Relaxed structures from a DFT study of an O vacancy near the interface of amorphous Al2O3 on ZnO(11-20)

They can include metastable forms and reference structures, such as a clean host or a free molecule. Learned potentials proposed many of the starting structures, and made any amorphous part.

A periodic cell (Al50O138Zn64), relaxed in r2SCAN:
252
Lattice="11.2082 0 0 0 10.4233 0 0 0 24.4161" pbc="T T T"
Zn 7.591 2.704 0.257
O 3.975 7.174 0.503
O 9.704 1.745 0.574
Zn 3.883 5.17 0.597
O 7.599 10.047 0.629
Zn 9.594 10.204 0.582
O 1.906 4.648 0.709
O 7.597 4.593 0.747
O 3.807 2.102 0.812
Zn 1.88 2.633 0.759
O 9.517 7.288 0.821
Zn 2.029 7.937 0.763
Zn 7.674 7.926 0.834
O 2.026 9.83 0.844
Zn 3.773 0.088 0.914
Zn 9.355 5.252 0.893
O 6.731 2.087 2.216
Zn 6.745 0.136 2.326
Zn 10.358 2.536 2.252
O 4.745 4.66 2.289
Zn 6.662 5.209 2.273
Zn 4.844 7.823 2.257
Zn 1.05 0.003 2.372
O 1.059 1.996 2.374
Zn 4.888 2.686 2.392
O 10.43 4.536 2.363
Zn 1.062 5.235 2.438
O 1.148 7.19 2.416
O 6.7 7.211 2.369
Zn 10.501 7.829 2.426
O 4.882 9.815 2.356
O 10.398 9.789 2.359
O 9.48 1.979 3.926
Zn 7.613 2.636 3.873
O 3.924 7.227 3.917
O 7.61 9.805 3.944
Zn 9.48 0 3.971
O 3.909 1.983 3.954
Zn 2.03 2.59 3.981
O 2.029 4.573 3.999
O 7.591 4.611 3.952
Zn 3.883 5.246 3.957
Zn 9.468 5.183 3.979
O 9.495 7.168 3.99
Zn 7.625 7.818 3.987
Zn 2.052 7.852 4.019
O 2.03 9.824 4.014
Zn 3.911 10.418 3.984
O 6.699 1.975 5.527
Zn 10.42 2.582 5.548
O 1.087 1.97 5.601
Zn 4.829 2.601 5.586
O 4.804 4.588 5.58
O 10.421 4.563 5.594
Zn 1.08 5.195 5.612
Zn 6.68 5.21 5.569
O 1.099 7.178 5.619
O 6.692 7.191 5.613
Zn 4.826 7.816 5.578
Zn 10.43 7.799 5.598
O 4.819 9.795 5.625
O 10.413 9.782 5.605
Zn 1.079 10.413 5.623
Zn 6.694 10.417 5.58
O 9.498 1.939 7.181
O 3.898 1.958 7.204
Zn 2.026 2.581 7.219
Zn 7.628 2.571 7.152
O 2.015 4.56 7.228
O 7.614 4.553 7.182
Zn 3.881 5.193 7.214
Zn 9.489 5.169 7.221
O 3.901 7.178 7.213
O 9.489 7.152 7.208
Zn 2.025 7.792 7.242
Zn 7.622 7.789 7.24
O 2.011 9.771 7.242
O 7.606 9.77 7.218
Zn 9.482 10.383 7.24
Zn 3.886 10.399 7.258
O 6.706 1.925 8.782
Zn 10.438 2.533 8.798
Zn 4.836 2.565 8.826
O 10.423 4.512 8.838
O 4.795 4.553 8.848
Zn 6.662 5.178 8.779
Zn 4.815 7.804 8.846
Zn 10.439 7.765 8.809
Zn 6.668 10.367 8.845
O 1.109 1.945 8.855
Zn 1.084 5.146 8.86
O 1.101 7.134 8.87
O 6.681 7.158 8.872
O 10.404 9.743 8.881
O 4.783 9.782 8.919
Zn 1.07 10.386 8.858
O 9.516 1.847 10.414
O 3.943 1.93 10.45
Zn 7.666 2.569 10.356
O 7.593 4.543 10.376
O 9.483 7.073 10.378
Zn 2.078 2.543 10.465
O 2.017 4.539 10.484
Zn 9.482 5.084 10.476
Zn 3.89 5.183 10.483
O 3.94 7.173 10.495
Zn 7.615 7.692 10.511
Zn 2.06 7.771 10.457
O 1.952 9.735 10.475
O 7.6 9.674 10.459
Zn 9.475 10.285 10.542
Zn 3.834 10.364 10.587
O 6.732 1.861 11.986
Zn 10.56 2.382 11.99
Zn 10.378 7.579 12.035
O 1.23 1.789 12.111
Zn 4.831 2.518 12.118
O 10.45 4.349 12.068
O 4.854 4.558 12.137
Zn 6.764 5.169 12.084
Zn 6.674 10.266 12.063
Zn 1.08 5.094 12.165
O 1.106 7.141 12.164
Zn 4.835 7.799 12.187
Zn 0.998 10.237 12.188
O 6.735 7.18 12.326
O 10.259 9.555 12.263
O 4.809 9.788 12.254
O 7.936 4.122 13.179
O 9.16 6.507 13.172
O 2.466 9.402 13.229
O 9.261 1.55 13.383
O 3.654 1.646 13.414
Al 7.694 2.422 13.387
O 2.383 4.209 13.391
O 3.611 6.795 13.373
Al 2.123 7.727 13.538
Al 3.937 5.064 13.65
O 7.646 9.497 13.638
Al 2.09 2.43 13.688
Al 9.597 4.812 13.655
Al 7.886 7.629 13.748
Al 3.835 10.366 13.871
Al 9.482 9.982 13.997
O 0.501 2.887 14.331
O 0.11 5.576 14.338
O 11.095 0.248 14.534
O 6.672 1.852 14.71
Al 10.333 1.931 14.85
O 9.613 8.319 14.839
O 4.923 4.216 14.857
O 1.162 8.084 15.035
O 5.117 9.98 15.041
O 9.476 3.684 15.109
Al 10.883 7.096 15.129
Al 1.27 4.386 15.204
Al 6.881 0.086 15.259
O 7.437 7.117 15.356
O 2.519 0.306 15.52
O 8.68 0.225 15.579
O 2.763 5.513 15.622
Al 1.002 9.841 15.617
O 2.483 2.967 15.733
Al 6.092 3.089 15.883
O 4.87 7.499 15.985
Al 3.756 4.133 16.258
O 6.866 4.687 16.425
Al 6.212 6.376 16.501
O 10.352 1.861 16.642
Al 8.685 7.59 16.62
O 10.203 6.616 16.68
Al 3.153 1.52 16.762
Al 10.126 3.6 16.75
O 0.441 4.461 16.816
Al 3.449 6.731 16.843
Al 4.889 9.217 16.796
O 4.619 2.696 16.912
O 6.542 10.074 17.029
Al 9.6 0.233 17.122
O 0.049 9.788 17.157
O 7.168 2.363 17.255
O 4.606 5.413 17.447
O 4.026 0.128 17.631
O 1.814 6.826 17.669
O 7.252 7.091 17.808
O 8.969 8.919 17.779
Al 7.504 3.977 17.873
Al 0.267 5.95 17.961
O 9.214 4.253 18.123
O 3.96 8.053 18.108
Al 7.044 0.923 18.274
O 2.216 1.571 18.371
O 8.781 0.803 18.633
O 2.858 4.133 18.794
Al 11.168 9.041 18.797
Al 7.561 8.496 18.919
Al 4.59 4.446 18.984
Al 2.525 7.711 19.034
Al 2.999 0.102 19.061
Al 1.417 3.012 19.106
O 10.802 7.308 19.1
O 6.343 4.068 19.192
O 1.739 9.263 19.225
O 0.464 4.745 19.35
O 10.969 2.379 19.437
Al 10.051 3.941 19.743
O 6.354 1.47 19.96
Al 9.762 1.259 20.114
O 10.491 9.952 20.169
O 8.721 2.793 20.337
O 2.328 6.694 20.393
Al 5.898 10.188 20.402
O 8.191 7.783 20.46
Al 7.033 3.082 20.554
Al 2.406 4.845 20.603
Al 9.836 7.01 20.58
O 4.042 10.258 20.557
O 4.276 4.752 20.717
O 1.895 3.067 20.854
O 9.551 5.266 20.857
O 11.095 7.679 21.721
O 6.937 4.386 21.784
O 6.727 9.656 21.89
Al 10.962 9.904 21.937
O 1.469 0.161 21.997
O 10.177 1.141 21.978
Al 5.344 5.093 22.07
O 5.517 6.852 22.125
Al 1.68 7.146 22.052
Al 7.168 7.802 22.102
Al 1.744 1.963 22.169
Al 3.245 10.118 22.249
O 1.867 5.328 22.282
Al 8.723 4.958 22.448
O 3.018 8.288 22.482
O 3.411 1.571 22.652
O 8.541 6.797 22.753
O 8.871 3.336 23.106
Al 10.181 2.258 23.356
Al 4.636 7.927 23.398
O 10.233 9.228 23.44
O 0.747 2.716 23.465
O 4.669 4.183 23.466
Al 10.281 7.378 23.528
O 10.377 5.356 23.569
O 4.569 9.816 23.57
Al 6.414 10.161 23.632
O 6.193 1.583 23.657
Al 4.618 2.401 23.65
Al 0.923 5.171 23.729
O 6.437 8.23 23.824
O 0.95 7.038 23.862

A periodic cell (Al50O138Zn64, charge +2), relaxed in r2SCAN:
252
Lattice="11.2082 0 0 0 10.4233 0 0 0 24.4161" pbc="T T T"
O 7.435 0.219 0.371
Zn 7.8 2.865 0.549
O 3.953 7.185 0.496
Zn 9.406 10.249 0.549
O 9.726 1.821 0.61
Zn 3.846 5.192 0.597
Zn 7.53 7.195 0.567
Zn 2.051 2.611 0.748
O 1.89 4.581 0.654
O 7.598 4.922 0.725
Zn 1.969 7.911 0.7
O 2.039 9.829 0.72
O 4.024 2.077 0.801
O 9.488 7.268 0.791
Zn 3.774 0.088 0.977
Zn 9.479 5.253 0.951
Zn 6.768 0.198 2.218
O 6.837 2.234 2.183
O 1.177 1.956 2.309
Zn 10.492 2.512 2.284
O 4.732 4.676 2.274
O 6.671 7.2 2.331
Zn 4.848 7.851 2.254
O 10.361 9.82 2.259
Zn 1.044 10.382 2.28
Zn 4.951 2.723 2.421
O 10.491 4.51 2.383
Zn 1.118 5.25 2.401
Zn 6.632 5.201 2.388
O 1.131 7.206 2.381
Zn 10.472 7.86 2.37
O 4.929 9.844 2.359
O 7.628 9.856 3.828
O 3.978 1.983 3.947
O 9.566 1.97 3.925
Zn 7.715 2.637 3.919
O 3.932 7.24 3.905
Zn 7.646 7.857 3.891
O 2.046 9.829 3.935
Zn 9.521 10.413 3.943
Zn 2.092 2.577 3.963
O 2.06 4.561 3.962
O 7.655 4.607 3.954
Zn 9.525 5.208 3.996
Zn 3.899 5.263 3.968
O 9.513 7.188 3.954
Zn 2.058 7.854 3.986
Zn 3.935 10.417 3.998
O 6.755 1.961 5.504
O 6.742 7.21 5.544
Zn 6.739 10.401 5.519
O 1.159 1.954 5.58
Zn 4.887 2.598 5.595
Zn 10.495 2.574 5.559
O 4.86 4.586 5.555
O 10.478 4.554 5.581
Zn 1.135 5.185 5.596
Zn 6.729 5.232 5.564
O 1.139 7.169 5.595
Zn 4.866 7.811 5.561
Zn 10.47 7.79 5.567
O 4.862 9.791 5.617
O 10.461 9.774 5.561
Zn 1.133 10.396 5.59
Zn 7.694 2.557 7.13
O 7.677 4.539 7.145
O 3.966 1.94 7.208
O 9.565 1.922 7.179
Zn 2.093 2.558 7.209
O 2.077 4.54 7.202
Zn 3.939 5.178 7.201
Zn 9.55 5.156 7.213
O 9.545 7.139 7.183
O 3.958 7.164 7.203
Zn 2.08 7.775 7.215
Zn 7.678 7.779 7.179
O 2.071 9.756 7.213
O 7.67 9.76 7.152
Zn 9.551 10.365 7.217
Zn 3.947 10.381 7.272
Zn 6.72 5.162 8.735
O 6.771 1.902 8.753
Zn 4.9 2.533 8.839
Zn 10.517 2.507 8.793
O 4.859 4.523 8.827
O 10.497 4.487 8.814
Zn 1.155 5.124 8.839
O 6.741 7.142 8.817
Zn 10.512 7.748 8.773
Zn 4.875 7.787 8.834
Zn 6.735 10.346 8.778
O 1.188 1.918 8.855
O 1.173 7.113 8.855
O 10.484 9.728 8.859
O 4.85 9.766 8.946
Zn 1.157 10.358 8.852
Zn 7.754 2.557 10.3
O 7.675 4.528 10.318
O 9.602 1.828 10.43
Zn 9.563 5.068 10.445
Zn 3.958 5.161 10.449
O 9.566 7.059 10.355
Zn 2.132 7.734 10.442
Zn 7.696 7.668 10.436
O 7.695 9.651 10.387
O 4.015 1.887 10.476
Zn 2.153 2.52 10.462
O 2.088 4.516 10.468
O 4.018 7.153 10.501
O 2.042 9.701 10.482
Zn 9.57 10.266 10.524
Zn 3.917 10.327 10.642
O 6.808 1.854 11.931
Zn 6.722 10.271 11.914
Zn 10.663 2.362 11.984
O 10.53 4.329 12.042
Zn 6.822 5.146 11.997
Zn 10.473 7.578 11.992
O 1.327 1.753 12.131
Zn 4.887 2.457 12.145
O 4.928 4.512 12.101
Zn 1.157 5.079 12.146
O 1.194 7.13 12.174
Zn 4.891 7.787 12.188
Zn 1.12 10.202 12.187
O 6.798 7.155 12.253
O 10.353 9.549 12.278
O 4.915 9.774 12.384
O 8.015 4.139 13.111
O 9.256 6.519 13.154
Al 7.767 2.45 13.316
O 2.571 9.381 13.29
O 9.287 1.501 13.423
O 2.45 4.189 13.377
O 3.693 6.766 13.405
O 3.74 1.61 13.513
O 7.696 9.491 13.538
Al 9.67 4.811 13.61
Al 4.008 5.025 13.578
Al 2.199 7.704 13.565
Al 2.165 2.422 13.708
Al 7.914 7.587 13.661
Al 9.533 9.959 13.978
Al 3.894 10.342 14.056
O 0.545 2.869 14.309
O 0.167 5.547 14.323
O 11.08 0.234 14.63
O 6.699 1.874 14.607
Al 10.377 1.948 14.841
O 4.918 4.2 14.846
O 9.625 8.301 14.845
Al 6.929 0.099 14.932
O 1.181 8.078 15.036
O 9.519 3.693 15.066
Al 10.921 7.07 15.081
Al 1.279 4.366 15.229
O 7.417 7.068 15.255
O 5.278 10.035 15.339
O 2.584 0.228 15.579
O 8.515 0.088 15.656
O 2.482 2.929 15.723
O 2.729 5.497 15.694
Al 1.017 9.812 15.672
Al 6.058 3.026 15.839
O 4.875 7.525 16.114
Al 3.749 4.113 16.237
O 6.868 4.589 16.378
Al 6.224 6.306 16.435
Al 8.727 7.549 16.472
O 10.218 1.844 16.625
O 10.233 6.574 16.631
Al 10.087 3.604 16.734
Al 3.156 1.494 16.802
O 0.433 4.407 16.846
O 4.599 2.663 16.892
Al 3.443 6.696 16.913
Al 9.538 0.204 17.132
Al 4.909 9.124 17.148
O 0.05 9.82 17.208
O 7.073 2.233 17.267
O 4.626 5.37 17.426
O 1.796 6.867 17.708
O 7.332 6.967 17.703
O 8.987 8.87 17.662
O 4.005 0.123 17.773
Al 7.452 3.887 17.847
Al 0.25 5.964 17.953
O 9.152 4.208 18.104
O 6.423 9.641 18.181
O 3.988 7.962 18.287
O 2.157 1.601 18.357
Al 6.976 0.938 18.456
O 8.708 0.727 18.696
Al 7.636 8.387 18.707
O 2.819 4.17 18.789
Al 11.181 9.062 18.837
Al 4.559 4.458 18.978
Al 1.354 3.053 19.067
O 10.751 7.331 19.097
Al 2.489 7.716 19.109
Al 2.924 0.197 19.175
O 6.314 4.072 19.175
O 0.401 4.762 19.349
O 1.735 9.287 19.299
O 10.912 2.392 19.448
Al 9.989 3.965 19.732
O 6.291 1.572 20.014
Al 9.709 1.272 20.126
O 10.434 9.96 20.183
O 8.667 2.815 20.348
O 2.252 6.689 20.441
O 8.074 7.852 20.36
Al 7.005 3.193 20.595
Al 2.366 4.841 20.602
Al 9.75 7.031 20.558
O 4.244 4.76 20.709
O 3.827 0.123 20.78
O 1.871 3.045 20.814
O 9.452 5.29 20.845
Al 5.521 0.536 21.191
O 10.987 7.678 21.733
O 6.886 4.512 21.772
O 6.558 9.637 21.758
O 10.041 1.168 21.994
Al 7.061 7.855 22.017
Al 10.809 9.906 21.961
O 1.257 0.201 22.05
Al 1.494 2.023 22.149
Al 5.274 5.151 22.069
O 5.424 6.911 22.142
Al 1.575 7.099 22.096
O 1.807 5.282 22.271
Al 8.631 4.992 22.474
O 2.872 8.309 22.535
Al 2.961 10.148 22.457
O 5.751 1.479 22.728
O 8.415 6.843 22.717
O 3.021 1.627 22.933
O 8.643 3.336 23.182
Al 10.025 2.314 23.349
O 0.523 2.96 23.35
O 4.614 4.208 23.438
Al 4.545 7.963 23.394
O 10.091 9.231 23.447
Al 4.473 2.439 23.521
O 10.255 5.333 23.507
Al 10.233 7.38 23.522
Al 6.328 10.137 23.539
O 4.483 9.822 23.567
Al 0.805 4.949 23.651
O 6.439 8.307 23.83
O 0.856 6.953 23.86

A periodic cell (Al50O138Zn64, charge +2), relaxed in r2SCAN:
252
Lattice="11.2082 0 0 0 10.4233 0 0 0 24.4161" pbc="T T T"
O 7.427 0.242 0.391
Zn 7.786 2.845 0.543
O 3.94 7.18 0.522
O 9.72 1.809 0.628
Zn 3.812 5.184 0.632
Zn 7.511 7.184 0.584
Zn 9.392 10.247 0.572
O 1.865 4.564 0.746
O 7.584 4.911 0.733
Zn 1.959 7.902 0.75
O 3.987 2.053 0.828
Zn 2.023 2.59 0.783
O 9.466 7.261 0.812
O 2.022 9.816 0.755
Zn 3.76 0.066 0.997
Zn 9.462 5.242 0.957
Zn 6.756 0.194 2.232
O 6.818 2.231 2.193
O 1.153 1.938 2.348
Zn 10.473 2.502 2.302
O 4.716 4.663 2.302
Zn 4.838 7.838 2.277
O 10.346 9.805 2.281
Zn 1.026 10.369 2.31
Zn 4.931 2.712 2.433
O 10.465 4.5 2.398
Zn 6.616 5.178 2.392
O 1.113 7.194 2.421
O 6.656 7.179 2.351
Zn 10.454 7.847 2.387
O 4.922 9.829 2.377
Zn 1.089 5.24 2.463
O 7.617 9.84 3.837
O 9.549 1.954 3.942
Zn 7.7 2.624 3.923
O 3.92 7.226 3.928
Zn 7.634 7.843 3.901
O 3.966 1.966 3.964
Zn 2.083 2.561 3.985
O 2.053 4.542 4.002
O 7.642 4.592 3.963
Zn 3.888 5.249 3.989
Zn 9.506 5.196 4.008
O 9.5 7.174 3.977
Zn 2.05 7.843 4.015
O 2.041 9.814 3.958
Zn 3.928 10.402 4.012
Zn 9.508 10.399 3.96
O 6.748 1.943 5.512
Zn 6.734 10.384 5.526
O 1.148 1.935 5.6
Zn 4.883 2.581 5.603
Zn 10.488 2.557 5.566
O 10.47 4.536 5.587
O 4.857 4.568 5.568
Zn 1.123 5.168 5.623
Zn 6.721 5.217 5.57
O 1.13 7.15 5.621
O 6.736 7.194 5.56
Zn 4.862 7.796 5.576
Zn 10.463 7.773 5.583
O 4.859 9.773 5.629
O 10.456 9.755 5.574
Zn 1.126 10.379 5.606
Zn 7.696 2.539 7.126
O 7.677 4.52 7.146
O 3.964 1.919 7.217
O 9.562 1.9 7.187
Zn 2.094 2.539 7.216
O 2.079 4.518 7.215
Zn 9.546 5.137 7.215
Zn 3.936 5.16 7.205
O 3.957 7.146 7.222
O 9.544 7.119 7.206
Zn 2.08 7.756 7.231
Zn 7.68 7.761 7.186
O 2.071 9.734 7.223
O 7.671 9.74 7.154
Zn 9.551 10.344 7.228
Zn 3.945 10.363 7.279
O 6.775 1.881 8.75
Zn 6.724 5.147 8.731
Zn 4.907 2.514 8.838
Zn 10.526 2.484 8.79
O 4.869 4.503 8.819
O 10.505 4.463 8.806
Zn 1.159 5.101 8.848
O 6.751 7.125 8.832
Zn 10.515 7.718 8.793
Zn 4.886 7.768 8.842
Zn 6.738 10.329 8.773
O 1.192 1.89 8.86
O 1.176 7.089 8.873
O 4.857 9.744 8.948
O 10.487 9.696 8.868
Zn 1.158 10.332 8.857
Zn 7.764 2.54 10.284
O 7.683 4.51 10.308
O 9.608 1.807 10.427
Zn 9.572 5.024 10.434
Zn 3.967 5.139 10.433
O 9.569 7.02 10.391
Zn 2.161 7.704 10.444
Zn 7.706 7.658 10.444
O 7.7 9.636 10.382
O 4.035 1.863 10.479
Zn 2.172 2.491 10.454
O 2.106 4.484 10.462
O 4.049 7.131 10.523
O 2.057 9.668 10.476
Zn 9.574 10.25 10.525
Zn 3.925 10.306 10.634
O 6.827 1.853 11.925
Zn 6.723 10.275 11.896
Zn 10.688 2.326 11.979
O 10.547 4.298 12.018
Zn 6.847 5.135 11.991
Zn 10.512 7.55 11.978
O 1.342 1.705 12.11
Zn 4.904 2.452 12.146
O 4.959 4.508 12.067
Zn 1.177 5.029 12.15
O 1.22 7.074 12.155
Zn 4.929 7.744 12.208
Zn 1.136 10.157 12.18
O 6.878 7.14 12.287
O 10.368 9.514 12.274
O 4.927 9.737 12.383
O 8.069 4.139 13.081
Al 7.816 2.451 13.291
O 2.491 4.134 13.346
O 9.381 6.516 13.335
O 2.581 9.31 13.268
O 9.325 1.478 13.399
O 3.74 1.567 13.481
Al 4.035 4.982 13.549
O 3.724 6.735 13.452
O 7.711 9.528 13.51
Al 9.731 4.736 13.616
Al 2.19 7.639 13.572
Al 2.167 2.381 13.684
Al 7.958 7.615 13.714
Al 9.549 9.974 13.955
Al 3.891 10.303 13.993
O 0.546 2.832 14.268
O 0.213 5.466 14.292
O 11.097 0.2 14.636
O 6.761 1.88 14.583
O 4.95 4.111 14.767
O 9.523 8.339 14.846
Al 7.002 0.132 14.884
Al 10.397 1.912 14.861
Al 10.778 7.002 14.922
O 1.066 8.018 14.946
O 9.524 3.623 15.062
Al 1.283 4.316 15.24
O 7.289 7.154 15.272
O 5.349 10.024 15.274
O 2.597 0.14 15.545
O 8.555 0.148 15.651
O 2.445 2.852 15.722
O 2.738 5.393 15.719
Al 1.013 9.722 15.657
Al 6.121 3.011 15.818
Al 3.798 3.967 16.16
O 6.939 4.611 16.293
O 4.751 7.607 16.441
Al 6.179 6.286 16.472
O 10.175 6.555 16.545
Al 8.683 7.548 16.47
O 10.272 1.817 16.65
O 4.629 2.433 16.689
Al 10.073 3.573 16.748
Al 3.132 1.407 16.776
O 0.41 4.404 16.808
Al 5.063 9.297 16.931
Al 3.414 6.486 17.032
Al 9.572 0.175 17.149
O 4.715 5.183 17.216
O 0.093 9.778 17.229
O 7.091 2.313 17.313
O 8.937 8.877 17.616
O 1.774 6.934 17.685
O 7.31 6.954 17.722
Al 7.415 4.001 17.846
O 3.912 10.316 17.758
Al 0.21 5.979 17.89
O 9.131 4.227 18.085
O 6.433 9.704 18.134
O 2.245 1.612 18.404
Al 7.026 1.006 18.48
O 8.738 0.711 18.715
Al 7.628 8.401 18.704
O 2.85 4.304 18.898
O 4.068 6.84 18.853
Al 0.103 9.034 18.863
Al 1.395 3.133 19.084
Al 4.532 5.017 19.07
O 10.728 7.346 19.064
Al 2.947 0.157 19.211
O 6.299 4.28 19.184
Al 2.5 7.474 19.24
O 0.332 4.765 19.251
O 1.884 9.144 19.327
O 10.941 2.406 19.446
Al 9.979 3.977 19.702
O 6.287 1.633 20.014
Al 9.75 1.288 20.125
O 10.535 9.975 20.162
O 8.652 2.834 20.322
O 8.077 7.876 20.363
Al 6.987 3.294 20.535
Al 9.762 7.04 20.548
O 1.97 6.568 20.557
O 3.868 0.119 20.792
Al 2.442 4.802 20.779
O 9.464 5.301 20.849
O 1.828 3.078 20.863
O 4.264 4.785 20.857
Al 5.553 0.582 21.208
O 6.915 4.524 21.809
O 10.954 7.712 21.763
O 6.567 9.656 21.772
O 10.069 1.166 21.988
Al 7.072 7.871 22.04
Al 10.823 9.88 21.964
O 1.276 0.183 22.065
Al 1.491 2.006 22.177
Al 5.318 5.15 22.18
O 5.452 6.914 22.198
Al 1.547 7.074 22.207
Al 8.652 4.986 22.478
O 1.939 5.257 22.473
O 2.877 8.287 22.54
Al 2.982 10.134 22.457
O 8.419 6.846 22.738
O 5.755 1.47 22.774
O 3.039 1.625 22.922
O 8.664 3.331 23.197
Al 10.03 2.293 23.366
O 0.537 2.929 23.409
Al 4.546 7.959 23.423
O 4.67 4.19 23.54
O 10.265 5.321 23.521
Al 10.195 7.397 23.54
O 10.072 9.251 23.466
Al 4.472 2.429 23.561
O 4.474 9.812 23.589
Al 6.322 10.15 23.557
Al 0.803 4.919 23.732
O 0.814 6.973 23.914
O 6.449 8.33 23.86
